{"formula": "VW4Ge3Si7", "sg": "Cm", "xc": "PBEsol", "shortest W–neighbor distance in the first coordination shell [Å]": 2.575, "longest W–neighbour distance in the first coordination sphere [Å]": 2.757}
{"formula": "CoRu3Si4", "sg": "Pm", "case": "+1.5% uniaxial strain along [100], other dimensions held", "xc": "PBE", "magnetic moment [μ_B/atom]": 0.07}
{"formula": "M-type lutetium orthotantalate", "xc": "PBE", "computed band gap Eg [eV]": 4.03}
{"formula": "SnHfSrPbO6", "sg": "Pmmm", "case": "under an applied pressure of 12 GPa", "xc": "PBE", "lattice parameter along the a axis [Å]": 4.062, "unit-cell parameter b [Å]": 5.701, "unit-cell edge length c [Å]": 5.711, "ρ [g cm⁻³]": 8.638, "average nearest-neighbor distance ⟨dNN⟩ [Å]": 2.182, "shortest O–neighbor distance in the first coordination shell [Å]": 2.008}